Computed values

Compound, Space group, System, Theory, Cell volume per atom [Å³ per atom]
La3 O6 Sc1, "R3, no. 146", +1.6% (0001) biaxial strain, DFT-PBEsol, 17.5
InGaSb2, R-3m, -, DFT-r2SCAN, 25.9